DFT results

[DFT (PBEsol)] ScAlBr6 [Fm-3m]: polycrystalline shear modulus in the Voigt-Reuss-Hill approximation = 22.17 GPa, Young's modulus E in the Hill approximation = 55.83 GPa, C11 = 87.18 GPa, C12 = 14.41 GPa, C44 = 15.72 GPa
[PET-OMAD-S (machine-learned potential)] NbRuGe [P-6m2, No. 187]: polycrystalline shear modulus in the Voigt-Reuss-Hill approximation = 75.69 GPa, Young's modulus E in the Hill approximation = 202.5 GPa, C11 = 353.6 GPa, C12 = 202.4 GPa, C13 = 106.8 GPa, C33 = 343.8 GPa
[MACE-MPA-0 (machine-learned potential)] ZnCdTe2 [P-4m2]: polycrystalline shear modulus in the Voigt-Reuss-Hill approximation = 15.45 GPa, Young's modulus E in the Hill approximation = 41.03 GPa, C11 = 64.53 GPa, C12 = 18.44 GPa, C13 = 34.16 GPa, C33 = 55.64 GPa
[PET-MAD-S 1.6 (machine-learned potential)] LaPtAuZn2 [P4/nmm, No. 129] (remark: doubtful: it relaxed to a cell whose proportions differ from the given one's by over 8%): polycrystalline shear modulus in the Voigt-Reuss-Hill approximation = 15.47 GPa, Young's modulus E in the Hill approximation = 44.22 GPa, C11 = 128.7 GPa, C12 = 79.83 GPa, C13 = 101.5 GPa, C33 = 118.0 GPa